{"compound": "Ca2CuZn2P3", "space_group": "P63/mmc, no. 194", "method": "GW (G₀W₀@r²SCAN)", "QP weight at the VBM": 0.75, "QP weight at the CBM": 0.78}
{"compound": "ordered CuGa0.5Al0.5Se2", "space_group": "I-4, no. 82", "method": "GW (G₀W₀@r²SCAN)", "QP weight at the VBM": 0.71, "QP weight at the CBM": 0.79}